First-principles data

HSEsol gives trigonal CuBiPCl in P3m1, No. 156 a computed min. direct gap of 1.779 eV.